Relaxed structures from a DFT study of an As vacancy near the interface of pseudomorphic In0.5Al0.5As on In0.5Ga0.5As(001)

They can include metastable forms and reference structures, such as a clean host or a free molecule. Learned potentials proposed many of the starting structures, and made any amorphous part.

A periodic cell (Al24As95Ga24In48, charge +3), relaxed in HSE06:
191
Lattice="11.8138 0 0 0 11.8138 0 0 0 35.1779" pbc="T T T"
As 4.311 1.488 0.676
As 10.218 1.486 0.674
As 1.595 4.451 0.672
As 7.502 4.45 0.674
As 4.312 7.393 0.675
As 10.216 7.392 0.675
As 1.592 10.363 0.67
As 7.502 10.356 0.672
In 0.002 0.02 2.125
In 5.913 0.02 2.12
Ga 2.956 2.978 2.117
Ga 8.863 2.972 2.117
In -0.001 5.921 2.122
In 5.911 5.925 2.125
Ga 2.953 8.885 2.108
Ga 8.857 8.875 2.118
As 1.588 1.511 3.6
As 7.498 1.501 3.6
As 10.22 4.45 3.603
As 4.319 4.452 3.604
As 1.588 7.414 3.587
As 7.498 7.403 3.608
As 4.318 10.357 3.593
As 10.219 10.356 3.598
Ga 2.967 0.039 5.02
Ga 8.864 0.027 5.034
In 5.917 2.982 5.047
Ga 8.858 5.922 5.048
Ga 2.958 5.952 5.022
In 5.897 8.877 5.041
In 11.799 8.869 5.035
In 11.809 2.98 5.05
As 4.321 1.506 6.526
As 10.22 1.501 6.533
As 1.585 4.495 6.508
As 7.497 4.455 6.542
As 4.318 7.404 6.54
As 10.221 7.403 6.541
As 1.591 10.364 6.489
As 7.49 10.36 6.515
In 0.019 0.013 7.933
Ga 2.977 3.044 7.918
Ga 2.941 8.91 7.925
In 5.929 0.038 7.964
Ga 8.863 2.977 7.98
In -0.001 5.932 7.994
In 5.912 5.932 7.992
Ga 8.825 8.869 7.956
As 1.559 1.581 9.384
As 10.196 10.405 9.43
As 7.499 1.501 9.473
As 10.223 4.449 9.476
As 4.321 4.456 9.475
As 1.645 7.428 9.492
As 7.49 7.408 9.485
As 4.33 10.328 9.464
Ga 3.269 0.378 10.572
In 11.497 8.584 10.673
Ga 8.824 0.01 10.936
In 0.008 3.004 10.946
In 5.917 2.981 10.93
Ga 8.828 5.891 10.931
Ga 2.947 5.884 10.958
In 5.935 8.89 10.971
As 4.335 1.48 12.446
As 10.196 1.513 12.373
As 1.592 4.438 12.43
As 7.486 4.433 12.428
As 4.336 7.37 12.413
As 7.516 10.346 12.43
As 10.187 7.33 12.488
Ga 2.952 2.981 13.885
Ga 8.832 2.966 13.911
In 0.002 5.854 13.928
In 5.921 5.877 13.938
Ga 8.819 8.847 13.905
In 5.936 11.791 13.905
In 11.502 0.267 14.203
Ga 3.267 8.482 14.278
As 1.647 1.453 15.364
As 7.494 1.468 15.375
As 4.324 4.391 15.384
As 10.222 4.394 15.385
As 7.498 7.371 15.386
As 10.196 10.246 15.423
As 4.335 10.335 15.395
As 1.55 7.296 15.471
In 0.003 2.929 16.885
In 5.915 2.929 16.887
Ga 2.975 5.82 16.918
Ga 8.864 5.883 16.861
In 5.93 8.823 16.914
Ga 2.944 11.77 16.912
Ga 8.832 11.8 16.882
In 0.015 8.845 16.951
As 4.321 1.441 18.321
As 10.223 1.44 18.317
As 7.5 4.423 18.319
As 4.319 7.34 18.33
As 10.217 7.34 18.331
As 7.494 10.33 18.343
As 1.587 4.386 18.351
As 1.593 10.33 18.366
Al 2.96 2.911 19.804
Al 8.861 2.937 19.78
In 5.917 5.88 19.836
In 11.81 5.88 19.838
Al 2.966 8.826 19.803
Al 8.864 8.835 19.795
In 5.901 11.797 19.844
In 11.801 11.805 19.85
As 7.511 1.479 21.245
As 4.309 4.389 21.248
As 1.6 1.47 21.264
As 10.21 4.388 21.252
As 1.601 7.374 21.251
As 7.509 7.381 21.253
As 4.309 10.295 21.258
As 10.21 10.298 21.255
In 5.912 2.937 22.749
Al 2.958 5.885 22.711
Al 8.863 5.889 22.712
In 0.004 8.841 22.75
Al 2.955 11.791 22.718
Al 8.859 11.799 22.711
In 0.001 2.939 22.755
In 5.913 8.841 22.755
As 4.308 1.447 24.172
As 10.212 1.447 24.174
As 1.602 4.432 24.175
As 7.508 4.432 24.174
As 4.306 7.352 24.173
As 10.214 7.353 24.173
As 1.6 10.334 24.177
As 7.509 10.341 24.175
Al 2.957 2.942 25.628
Al 8.862 2.943 25.629
Al 2.956 8.847 25.63
Al 8.863 8.85 25.628
In 0.003 5.897 25.662
In 5.909 5.896 25.662
In 0.001 11.803 25.662
In 5.909 11.804 25.662
As 1.601 1.483 27.093
As 7.508 1.483 27.094
As 4.306 4.409 27.094
As 10.213 4.41 27.094
As 1.601 7.389 27.095
As 7.508 7.39 27.093
As 4.306 10.316 27.094
As 10.213 10.316 27.095
Al 2.956 5.903 28.545
Al 8.862 5.904 28.544
Al 2.955 11.81 28.544
Al 8.862 11.81 28.544
In 0.003 2.95 28.57
In 5.909 2.95 28.571
In 0.002 8.857 28.571
In 5.909 8.857 28.57
As 4.306 1.466 30.014
As 10.213 1.467 30.014
As 1.6 4.441 30.014
As 7.508 4.441 30.014
As 4.306 7.374 30.014
As 10.212 7.373 30.014
As 1.601 10.348 30.013
As 7.507 10.348 30.014
In 0.002 0.004 31.478
In 5.909 0.004 31.479
Al 2.955 2.958 31.46
Al 8.862 2.957 31.46
In 0.002 5.911 31.479
In 5.909 5.911 31.478
Al 2.955 8.865 31.461
Al 8.862 8.864 31.46
As 1.6 1.492 32.932
As 7.507 1.491 32.934
As 4.306 4.431 32.934
As 10.213 4.431 32.934
As 1.599 7.399 32.934
As 7.507 7.398 32.933
As 4.305 10.339 32.934
As 10.212 10.338 32.933
Al 2.956 0.015 34.376
Al 8.863 0.011 34.378
In 0.002 2.964 34.386
In 5.908 2.965 34.387
Al 2.955 5.92 34.377
Al 8.861 5.918 34.377
In -0.001 8.871 34.388
In 5.908 8.871 34.386

A periodic cell (Al24As95Ga24In48, charge +1), relaxed in HSE06:
191
Lattice="11.8138 0 0 0 11.8138 0 0 0 35.1779" pbc="T T T"
As 4.302 1.497 0.703
As 10.212 1.496 0.699
As 1.589 4.464 0.698
As 7.496 4.467 0.704
As 4.306 7.402 0.701
As 10.208 7.402 0.703
As 1.588 10.381 0.707
As 7.496 10.37 0.698
In 5.905 0.031 2.165
In 11.811 0.045 2.18
Ga 2.949 2.99 2.162
Ga 8.861 2.988 2.16
In 5.906 5.944 2.175
In 11.81 5.937 2.166
Ga 2.952 8.898 2.157
Ga 8.852 8.893 2.163
As 7.493 1.517 3.632
As 4.307 4.47 3.642
As 10.22 4.466 3.643
As 1.582 7.432 3.628
As 4.316 10.371 3.64
As 10.217 10.371 3.637
As 1.577 1.542 3.655
As 7.489 7.43 3.652
Ga 2.948 0.046 5.082
Ga 8.859 0.046 5.09
In 0.003 3.031 5.138
In 5.912 3 5.093
Ga 2.948 5.969 5.089
Ga 8.864 5.952 5.101
In 5.902 8.908 5.125
In 11.805 8.896 5.102
As 4.308 1.528 6.558
As 10.223 1.518 6.57
As 7.492 4.483 6.568
As 1.56 4.571 6.606
As 4.297 7.432 6.593
As 10.226 7.426 6.59
As 1.587 10.382 6.56
As 7.516 10.378 6.586
In 5.921 0.061 8.007
Ga 8.864 3.009 8.016
Ga 2.961 3.066 7.967
In 5.907 5.958 8.036
Ga 2.896 8.89 8.042
In 11.781 11.812 8.02
Ga 8.887 8.902 8.064
In 0.01 6.063 8.155
As 1.543 1.594 9.407
As 7.49 1.537 9.485
As 4.298 4.494 9.502
As 10.231 4.472 9.504
As 7.493 7.427 9.513
As 4.332 10.342 9.494
As 10.267 10.348 9.563
As 1.535 7.608 9.697
Ga 3.235 0.37 10.611
Ga 8.873 0.056 10.916
In 5.928 3.032 10.947
In 11.779 2.983 10.996
Ga 2.898 5.949 10.957
Ga 8.89 5.962 10.961
In 5.947 8.914 11.012
In 0.109 9.253 11.362
As 10.271 1.411 12.435
As 4.359 1.497 12.434
As 1.593 4.433 12.431
As 7.552 4.435 12.427
As 4.345 7.362 12.418
As 10.274 7.434 12.42
As 7.572 10.346 12.432
In 0.098 11.404 13.518
Ga 2.901 2.903 13.891
Ga 8.887 2.897 13.889
In 5.923 5.836 13.921
In 11.774 5.873 13.875
Ga 8.878 8.803 13.925
In 5.944 11.763 13.866
Ga 3.2 8.506 14.218
As 1.526 1.255 15.158
As 7.491 1.449 15.35
As 10.267 10.307 15.309
As 4.301 4.354 15.352
As 10.228 4.372 15.355
As 1.535 7.273 15.448
As 7.491 7.338 15.37
As 4.335 10.311 15.363
In 0.007 2.793 16.721
In 5.902 2.904 16.844
Ga 8.86 5.851 16.826
Ga 2.9 11.775 16.791
Ga 8.884 11.774 16.782
Ga 2.956 5.789 16.873
In 5.923 8.796 16.871
In 11.78 8.851 16.866
As 4.292 1.407 18.264
As 10.224 1.417 18.273
As 1.558 4.297 18.253
As 7.493 4.391 18.294
As 4.304 7.315 18.297
As 10.216 7.32 18.295
As 1.592 10.303 18.298
As 7.519 10.311 18.276
Al 2.946 2.883 19.743
Al 8.863 2.906 19.736
In 0.001 5.823 19.745
Al 8.858 8.813 19.746
In 5.908 5.858 19.787
Al 2.949 8.81 19.75
In 5.9 11.764 19.756
In 11.807 11.772 19.778
As 1.592 1.442 21.227
As 7.498 1.446 21.203
As 4.293 4.367 21.209
As 10.207 4.371 21.216
As 1.587 7.332 21.198
As 7.501 7.359 21.223
As 4.305 10.281 21.214
As 10.207 10.282 21.218
In 5.904 2.914 22.697
In 11.81 2.917 22.707
Al 2.948 5.865 22.67
Al 8.859 5.87 22.674
In 5.903 8.826 22.708
In 11.811 8.811 22.692
Al 2.952 11.772 22.677
Al 8.853 11.778 22.671
As 4.301 1.433 24.148
As 10.203 1.433 24.147
As 7.498 4.411 24.144
As 4.297 7.338 24.145
As 10.207 7.34 24.149
As 1.592 10.309 24.142
As 1.593 4.413 24.15
As 7.5 10.322 24.15
Al 2.951 2.929 25.605
Al 8.855 2.93 25.604
In 5.903 5.882 25.63
In 11.811 5.884 25.634
Al 2.949 8.833 25.605
Al 8.857 8.838 25.605
In 5.904 11.791 25.634
In 11.81 11.786 25.626
As 1.591 1.469 27.077
As 7.5 1.473 27.082
As 4.299 4.402 27.081
As 10.205 4.402 27.08
As 1.593 7.378 27.083
As 7.499 7.378 27.079
As 4.298 10.307 27.08
As 10.206 10.309 27.081
Al 2.95 5.897 28.538
Al 8.857 5.898 28.536
Al 2.949 11.804 28.535
Al 8.857 11.805 28.537
In 5.904 2.945 28.562
In 11.811 2.943 28.56
In 5.904 8.851 28.561
In 11.811 8.851 28.562
As 4.298 1.464 30.013
As 10.206 1.464 30.014
As 1.592 4.438 30.014
As 7.5 4.439 30.014
As 4.298 7.371 30.015
As 10.206 7.371 30.014
As 1.593 10.345 30.014
As 7.5 10.346 30.014
In 5.904 0.006 31.49
In 11.811 0.005 31.489
Al 2.95 2.959 31.468
Al 8.857 2.959 31.469
In 5.904 5.912 31.489
In 11.811 5.913 31.491
Al 2.949 8.866 31.47
Al 8.857 8.866 31.469
As 1.593 1.498 32.946
As 7.499 1.498 32.948
As 4.3 4.434 32.947
As 10.206 4.435 32.948
As 7.5 7.404 32.946
As 4.298 10.342 32.948
As 10.207 10.341 32.948
As 1.591 7.407 32.951
Al 2.95 0.022 34.403
Al 8.858 0.019 34.402
In 5.904 2.975 34.421
In 11.812 2.973 34.416
Al 2.951 5.927 34.402
Al 8.857 5.927 34.403
In 5.904 8.879 34.416
In 11.811 8.884 34.425

A periodic cell (Al24As95Ga24In48, charge -1), relaxed in HSE06:
191
Lattice="11.8138 0 0 0 11.8138 0 0 0 35.1779" pbc="T T T"
As 4.289 1.498 0.711
As 10.199 1.494 0.706
As 1.578 4.471 0.708
As 7.484 4.473 0.71
As 4.293 7.402 0.707
As 10.195 7.402 0.709
As 1.572 10.392 0.711
As 7.485 10.376 0.707
In 5.887 0.031 2.192
In 11.79 0.043 2.21
Ga 2.934 2.992 2.187
Ga 8.845 2.987 2.178
In 5.889 5.943 2.2
In 11.797 5.943 2.193
Ga 2.937 8.905 2.172
Ga 8.84 8.894 2.187
As 7.475 1.521 3.644
As 10.204 4.462 3.649
As 1.563 7.452 3.636
As 1.565 1.535 3.666
As 4.288 4.473 3.66
As 7.469 7.436 3.663
As 4.297 10.368 3.653
As 10.192 10.371 3.662
Ga 2.929 0.038 5.124
Ga 8.817 0.039 5.134
In 5.885 2.989 5.127
Ga 2.925 5.987 5.114
Ga 8.846 5.951 5.118
In 11.799 8.916 5.145
In 11.799 3.022 5.16
In 5.885 8.912 5.162
As 4.292 1.515 6.582
As 10.208 1.501 6.579
As 7.469 4.485 6.575
As 1.55 4.566 6.597
As 4.27 7.449 6.619
As 10.202 7.431 6.591
As 1.574 10.388 6.609
As 7.449 10.404 6.637
Ga 2.921 3.042 7.995
Ga 8.837 2.988 8.021
In 5.799 0.022 8.141
In 11.794 0.047 8.093
In 5.882 5.966 8.057
In 11.806 6.047 8.143
Ga 2.923 8.93 8.139
Ga 8.858 8.917 8.072
As 7.484 1.509 9.49
As 1.582 1.6 9.454
As 4.298 4.471 9.501
As 10.182 4.488 9.481
As 7.458 7.447 9.523
As 10.272 10.317 9.564
As 1.524 7.55 9.684
As 4.152 10.451 9.674
Ga 8.889 0.033 10.929
In 11.756 2.992 10.929
In 5.921 3.001 10.958
Ga 2.889 5.91 10.965
Ga 8.83 5.936 10.966
In 5.875 8.965 10.976
Ga 2.68 0.175 11.216
In 0.045 9.087 11.38
As 10.351 1.362 12.414
As 4.376 1.54 12.429
As 1.595 4.39 12.435
As 7.562 4.386 12.427
As 4.357 7.337 12.408
As 10.194 7.353 12.438
As 7.552 10.339 12.425
In 0.587 11.453 13.039
In 5.942 0.002 13.836
Ga 8.943 2.848 13.873
Ga 2.976 2.902 13.921
In 5.969 5.842 13.909
In 11.788 5.851 13.854
Ga 8.937 8.875 13.936
Ga 3.201 8.491 14.196
As 1.551 1.253 15.139
As 10.43 10.455 15.13
As 4.348 10.311 15.335
As 7.532 1.428 15.354
As 4.334 4.398 15.37
As 10.249 4.356 15.356
As 1.531 7.274 15.444
As 7.53 7.366 15.356
In 0.033 2.769 16.698
Ga 8.969 11.719 16.707
In 5.936 2.905 16.813
Ga 8.88 5.86 16.8
In 5.936 8.802 16.84
In 11.75 8.92 16.765
Ga 2.914 11.782 16.762
Ga 2.966 5.811 16.866
As 4.319 1.413 18.25
As 1.574 4.296 18.243
As 7.55 10.311 18.246
As 10.232 1.41 18.26
As 7.517 4.395 18.284
As 4.316 7.336 18.298
As 10.244 7.35 18.258
As 1.601 10.295 18.27
Al 2.967 2.885 19.722
Al 8.885 2.906 19.713
In 0.015 5.84 19.701
Al 2.955 8.826 19.734
Al 8.871 8.814 19.716
In 0.013 11.773 19.74
In 5.931 11.766 19.716
In 5.923 5.864 19.757
As 1.607 1.441 21.215
As 7.516 1.448 21.193
As 4.308 4.377 21.2
As 10.223 4.388 21.197
As 1.599 7.337 21.189
As 7.516 7.361 21.211
As 4.321 10.299 21.2
As 10.22 10.29 21.202
In 0.009 2.925 22.675
In 5.917 2.916 22.672
Al 2.958 5.871 22.655
Al 8.871 5.874 22.658
In 0.004 8.816 22.667
In 5.913 8.832 22.679
Al 2.965 11.778 22.663
Al 8.867 11.781 22.654
As 4.311 1.443 24.142
As 10.215 1.444 24.136
As 1.601 4.415 24.142
As 7.507 4.413 24.136
As 4.306 7.348 24.136
As 10.215 7.348 24.143
As 1.599 10.312 24.133
As 7.508 10.324 24.141
Al 2.957 2.935 25.596
Al 8.863 2.933 25.593
In 0.003 5.887 25.619
In 5.91 5.886 25.614
Al 2.955 8.838 25.594
Al 8.862 8.842 25.596
In 0.004 11.791 25.61
In 5.911 11.794 25.62
As 1.595 1.473 27.073
As 7.504 1.477 27.077
As 4.303 4.41 27.077
As 10.209 4.408 27.076
As 1.596 7.383 27.078
As 7.501 7.382 27.075
As 4.302 10.314 27.075
As 10.21 10.317 27.076
Al 2.951 5.902 28.535
Al 8.857 5.901 28.533
Al 2.95 11.808 28.532
Al 8.858 11.809 28.534
In 5.905 2.948 28.557
In 11.811 2.946 28.556
In 5.904 8.854 28.557
In 11.811 8.855 28.557
As 4.297 1.468 30.012
As 10.204 1.468 30.014
As 1.59 4.444 30.012
As 7.498 4.444 30.013
As 4.297 7.376 30.015
As 10.204 7.375 30.012
As 1.591 10.351 30.013
As 7.497 10.351 30.012
In 5.899 0.008 31.497
In 11.806 0.007 31.497
Al 2.946 2.963 31.47
Al 8.852 2.962 31.473
In 5.899 5.914 31.496
In 11.806 5.916 31.498
Al 2.945 8.87 31.475
Al 8.852 8.868 31.471
As 1.585 1.506 32.947
As 4.293 4.435 32.95
As 7.493 7.41 32.948
As 10.199 10.342 32.95
As 7.491 1.504 32.951
As 10.199 4.436 32.951
As 1.584 7.413 32.953
As 4.291 10.344 32.953
Al 2.938 0.027 34.412
Al 8.847 0.021 34.412
In 5.894 2.976 34.438
In 11.802 2.975 34.436
Al 2.942 5.929 34.412
Al 8.847 5.929 34.413
In 5.895 8.881 34.435
In 11.801 8.886 34.441

A periodic cell (Al24As95Ga24In48, charge -1), relaxed in HSE06:
191
Lattice="11.8138 0 0 0 11.8138 0 0 0 35.1779" pbc="T T T"
As 4.314 1.495 0.703
As 10.228 1.499 0.704
As 1.604 4.472 0.703
As 7.513 4.477 0.707
As 4.323 7.406 0.705
As 10.224 7.404 0.696
As 1.614 10.395 0.71
As 7.513 10.378 0.703
In 5.917 0.035 2.186
In 0.025 0.058 2.2
Ga 2.964 2.99 2.178
Ga 8.879 2.996 2.177
In 0.014 5.952 2.184
In 5.926 5.954 2.197
Ga 2.98 8.91 2.178
Ga 8.879 8.898 2.175
As 7.51 1.523 3.631
As 4.326 4.467 3.638
As 10.239 4.477 3.646
As 1.601 7.452 3.628
As 10.255 10.367 3.633
As 1.599 1.551 3.675
As 7.518 7.44 3.657
As 4.347 10.371 3.664
Ga 2.967 0.043 5.124
Ga 8.891 0.045 5.088
In 5.925 3 5.114
Ga 2.966 5.974 5.088
Ga 8.889 5.963 5.129
In 0.033 8.919 5.141
In 0.027 3.058 5.169
In 5.957 8.92 5.169
As 4.333 1.533 6.571
As 10.22 1.541 6.551
As 7.508 4.49 6.574
As 1.585 4.605 6.615
As 4.338 7.409 6.569
As 10.265 7.434 6.606
As 1.616 10.39 6.604
As 7.595 10.388 6.605
In 5.961 0.057 8.016
In 11.796 0.079 8.034
Ga 8.876 3.019 8.045
Ga 2.951 3.061 7.994
In 5.93 5.958 8.07
Ga 2.997 8.873 8.062
Ga 8.966 8.914 8.129
In 0.035 6.081 8.208
As 1.613 1.581 9.406
As 4.389 10.369 9.43
As 7.512 1.535 9.505
As 4.317 4.481 9.512
As 10.234 4.482 9.53
As 7.539 7.415 9.528
As 10.379 10.373 9.621
As 1.583 7.639 9.715
Ga 2.679 11.595 10.808
Ga 8.902 0.041 10.936
In 0.002 2.945 10.942
In 5.942 8.93 10.945
In 5.825 2.905 10.987
Ga 2.906 5.941 10.96
Ga 8.922 5.978 11.04
In 0.623 9.718 11.333
As 4.17 1.328 12.306
As 10.388 7.582 12.258
As 1.579 4.426 12.428
As 7.494 4.396 12.396
As 4.34 7.388 12.411
As 7.543 10.353 12.427
As 10.284 1.424 12.452
In 0 11.39 13.675
Ga 2.913 2.837 13.82
In 11.709 5.928 13.769
Ga 8.905 8.771 13.83
In 5.864 11.809 13.792
Ga 8.856 2.908 13.869
In 5.902 5.827 13.899
Ga 3.14 8.53 14.188
As 1.505 1.273 15.189
As 7.456 1.433 15.327
As 4.265 4.338 15.319
As 10.217 4.398 15.319
As 7.489 7.337 15.329
As 4.316 10.315 15.348
As 1.497 7.251 15.421
As 10.155 10.27 15.38
In 11.791 2.817 16.697
In 5.88 2.906 16.803
Ga 2.923 5.778 16.834
Ga 8.841 5.852 16.79
In 5.907 8.788 16.82
In 11.761 8.834 16.845
Ga 2.884 11.773 16.779
Ga 8.809 11.767 16.801
As 4.275 1.417 18.261
As 10.188 1.429 18.261
As 1.534 4.299 18.256
As 7.474 4.388 18.276
As 4.281 7.312 18.27
As 10.188 7.317 18.295
As 1.57 10.295 18.291
As 7.461 10.295 18.299
Al 2.925 2.885 19.731
Al 8.839 2.91 19.724
In 11.791 5.825 19.73
Al 2.931 8.804 19.73
Al 8.832 8.81 19.739
In 11.78 11.778 19.743
In 5.887 5.86 19.75
In 5.86 11.767 19.753
As 1.571 1.434 21.22
As 7.478 1.443 21.201
As 4.278 4.373 21.203
As 10.187 4.373 21.217
As 1.571 7.33 21.195
As 7.479 7.349 21.22
As 4.273 10.279 21.219
As 10.188 10.288 21.21
In 5.889 2.919 22.68
In 11.796 2.917 22.69
Al 2.935 5.867 22.661
Al 8.842 5.87 22.669
In 5.887 8.827 22.691
In 11.798 8.817 22.672
Al 2.928 11.771 22.673
Al 8.838 11.781 22.662
As 4.287 1.437 24.143
As 10.192 1.436 24.146
As 1.581 4.41 24.146
As 7.485 4.409 24.146
As 4.285 7.341 24.144
As 10.196 7.346 24.144
As 1.575 10.307 24.147
As 7.487 10.32 24.146
Al 2.942 2.932 25.6
Al 8.847 2.932 25.601
In 5.894 5.887 25.623
In 11.803 5.888 25.622
Al 2.941 8.836 25.602
Al 8.849 8.841 25.6
In 5.895 11.796 25.623
In 11.8 11.791 25.622
As 1.586 1.471 27.078
As 7.494 1.473 27.081
As 4.294 4.404 27.08
As 10.201 4.405 27.078
As 1.587 7.378 27.082
As 7.494 7.38 27.079
As 4.294 10.311 27.078
As 10.2 10.311 27.081
Al 2.949 5.901 28.537
Al 8.856 5.902 28.536
Al 2.949 11.808 28.535
Al 8.855 11.808 28.537
In 5.903 2.95 28.561
In 11.81 2.95 28.56
In 5.904 8.857 28.561
In 11.81 8.856 28.561
As 4.301 1.466 30.013
As 10.207 1.467 30.012
As 1.594 4.443 30.015
As 7.501 4.442 30.014
As 4.301 7.373 30.013
As 10.209 7.373 30.014
As 1.595 10.349 30.014
As 7.502 10.35 30.015
In 0.003 0.012 31.496
In 5.911 0.013 31.498
Al 2.956 2.965 31.472
Al 8.862 2.963 31.472
In 0.004 5.921 31.501
In 5.909 5.918 31.497
Al 2.956 8.87 31.473
Al 8.865 8.871 31.474
As 1.601 1.506 32.945
As 4.309 4.436 32.95
As 10.215 4.435 32.946
As 7.508 7.41 32.946
As 4.31 10.342 32.946
As 7.508 1.506 32.952
As 1.603 7.415 32.954
As 10.218 10.344 32.95
Al 2.964 0.028 34.404
Al 8.871 0.026 34.412
In 0.01 2.981 34.432
In 5.917 2.982 34.44
Al 2.965 5.933 34.413
Al 8.869 5.932 34.406
In 0.016 8.896 34.443
In 5.919 8.887 34.432

A periodic cell (Al24As95Ga24In48, charge -2, net moment 1 μB), relaxed in HSE06:
191
Lattice="11.8138 0 0 0 11.8138 0 0 0 35.1779" pbc="T T T"
As 4.291 1.499 0.709
As 10.201 1.494 0.708
As 1.58 4.474 0.707
As 7.485 4.476 0.708
As 4.293 7.404 0.708
As 10.197 7.403 0.708
As 1.574 10.393 0.707
As 7.487 10.379 0.707
In 5.889 0.035 2.197
In 11.794 0.041 2.215
Ga 2.936 2.994 2.19
Ga 8.845 2.99 2.182
In 5.891 5.944 2.205
In 11.799 5.945 2.198
Ga 2.935 8.908 2.176
Ga 8.842 8.896 2.189
As 7.475 1.527 3.646
As 10.204 4.464 3.65
As 1.562 7.455 3.639
As 1.568 1.538 3.664
As 4.291 4.473 3.661
As 7.471 7.439 3.661
As 4.295 10.373 3.652
As 10.196 10.369 3.662
Ga 2.933 0.047 5.134
Ga 8.824 0.045 5.136
In 5.886 2.993 5.142
Ga 2.927 5.988 5.119
Ga 8.844 5.953 5.127
In 11.798 3.02 5.164
In 5.883 8.915 5.162
In 11.792 8.91 5.159
As 4.294 1.521 6.596
As 10.207 1.507 6.584
As 7.472 4.488 6.585
As 1.551 4.562 6.592
As 4.279 7.444 6.613
As 10.196 7.425 6.604
As 1.572 10.395 6.603
As 7.449 10.411 6.623
Ga 8.84 2.994 8.048
Ga 2.92 3.054 8.018
In 5.827 0.036 8.149
In 11.801 0.057 8.103
In 5.886 5.967 8.078
Ga 2.929 8.934 8.123
Ga 8.837 8.918 8.078
In 11.794 6.015 8.154
As 7.495 1.52 9.517
As 1.571 1.618 9.464
As 4.294 4.486 9.518
As 10.193 4.465 9.523
As 7.454 7.454 9.542
As 10.225 10.358 9.542
As 1.539 7.529 9.642
As 4.187 10.437 9.639
Ga 8.904 0.068 11.005
In 11.732 2.938 11.017
In 5.924 3.018 10.979
Ga 8.829 5.936 10.986
Ga 2.92 5.952 11.009
In 5.838 8.927 11.026
Ga 2.721 0.152 11.139
In 11.805 9.036 11.245
As 4.373 1.528 12.414
As 1.59 4.407 12.436
As 7.526 10.343 12.435
As 10.427 1.262 12.533
As 7.529 4.431 12.455
As 10.201 7.361 12.459
As 4.231 7.45 12.493
In 1.004 11.1 13.1
Ga 8.952 2.831 13.833
Ga 2.966 2.898 13.905
In 0.001 5.879 13.901
In 5.889 5.92 13.896
Ga 8.932 8.9 13.948
In 5.908 11.803 13.878
Ga 2.755 8.905 13.987
As 1.566 1.224 15.121
As 10.455 10.455 15.126
As 7.535 1.433 15.343
As 10.242 4.349 15.337
As 4.33 4.394 15.359
As 1.564 7.302 15.448
As 7.527 7.364 15.35
As 4.345 10.289 15.36
In 0.034 2.755 16.665
Ga 8.971 11.709 16.688
Ga 2.966 11.794 16.749
In 5.94 2.907 16.797
Ga 2.955 5.819 16.839
Ga 8.88 5.852 16.786
In 5.932 8.808 16.826
In 11.743 8.882 16.756
As 10.234 1.406 18.248
As 1.578 4.282 18.229
As 1.607 10.295 18.247
As 7.56 10.302 18.248
As 4.33 1.43 18.265
As 7.518 4.393 18.282
As 4.316 7.332 18.29
As 10.23 7.34 18.269
Al 2.966 2.889 19.721
Al 8.891 2.902 19.702
In 0.019 5.827 19.679
In 5.921 5.867 19.742
Al 2.952 8.829 19.712
Al 8.873 8.813 19.719
In 0.024 11.764 19.713
In 5.941 11.762 19.701
As 1.608 1.434 21.212
As 7.522 1.443 21.192
As 4.31 4.381 21.202
As 10.226 4.386 21.196
As 1.601 7.331 21.177
As 7.515 7.356 21.215
As 4.322 10.299 21.192
As 10.228 10.293 21.201
Al 2.959 5.873 22.648
Al 8.873 11.779 22.649
In 0.011 2.92 22.663
In 5.92 2.914 22.658
Al 8.873 5.871 22.652
In 0.011 8.812 22.651
In 5.911 8.832 22.667
Al 2.968 11.775 22.655
As 4.314 1.443 24.139
As 10.219 1.444 24.137
As 1.603 4.413 24.138
As 7.51 4.409 24.135
As 10.219 7.349 24.139
As 4.307 7.35 24.137
As 1.603 10.307 24.131
As 7.51 10.321 24.138
Al 2.96 2.934 25.59
Al 8.866 2.932 25.591
In 0.006 5.886 25.609
In 5.912 5.885 25.604
Al 2.957 8.838 25.592
Al 8.865 8.841 25.59
In 0.008 11.787 25.6
In 5.914 11.794 25.61
As 1.598 1.471 27.07
As 7.506 1.475 27.076
As 4.306 4.411 27.075
As 10.212 4.409 27.075
As 1.597 7.38 27.077
As 7.504 7.38 27.072
As 4.305 10.316 27.075
As 10.213 10.317 27.074
In 0.001 2.945 28.549
Al 2.953 5.902 28.531
Al 8.86 5.901 28.53
Al 2.953 11.808 28.53
Al 8.861 11.808 28.531
In 5.907 2.948 28.551
In 0 8.854 28.552
In 5.907 8.853 28.551
As 4.3 1.47 30.011
As 10.207 1.469 30.012
As 1.592 4.443 30.01
As 7.5 4.443 30.012
As 4.3 7.377 30.013
As 10.207 7.376 30.012
As 1.593 10.351 30.012
As 7.499 10.35 30.011
In 5.902 0.008 31.495
In 11.809 0.008 31.495
Al 2.948 2.964 31.469
Al 8.855 2.962 31.471
In 5.902 5.915 31.495
In 11.809 5.915 31.496
Al 2.947 8.87 31.472
Al 8.854 8.869 31.47
As 1.587 1.508 32.946
As 7.494 1.505 32.95
As 4.295 4.437 32.949
As 7.494 7.412 32.948
As 10.201 10.343 32.948
As 10.202 4.436 32.95
As 1.586 7.414 32.951
As 4.294 10.345 32.951
Al 2.941 0.029 34.411
Al 8.85 0.022 34.413
In 5.896 2.977 34.439
In 11.804 2.975 34.439
Al 2.943 5.931 34.412
Al 8.849 5.931 34.412
In 5.896 8.882 34.438
In 11.802 8.886 34.441
